Calculated properties

* sulfur substituted for silicon at the (114)[1-10] symmetrical tilt grain boundary in C11b-structured MoSi2, Γ = 1/0.81 atoms/nm²: RPBE (remark: not checked against measurements) segregation energy from a substitutional site in bulk MoSi2 (negative if bound) (most stable site) -1.15 eV